Calculated properties

Compound  Case  Method  Remark  Result
Pca2₁ HfO<sub>2</sub> with 12.5% Y on cation sites, compensated by vacancies on 3.12% of O sites  (111) epitaxial film, biaxial strain of +2%, alloy modelled by one Hf<sub>28</sub>Y<sub>4</sub>O<sub>62</sub> SQS, spatially uniform switching via a tetragonal structure  DFT-PBEsol  the same calculation in r2SCAN+rVV10 missed its lab check; real films switch at far lower fields  intrinsic coercive field from max. dE/dP along the path, forward switching 4.7 MV/cm; E<sub>c</sub> (intrinsic, max. path slope, backward) 2.3 MV/cm
gaseous SnH3Cl  name: chlorotrihydridotin  G0W0@ωB97X-D3(BJ)//ωB97X-D3(BJ)  -  binding energy of occupied level 1, counted from the highest, with levels of like energy grouped 11.4 eV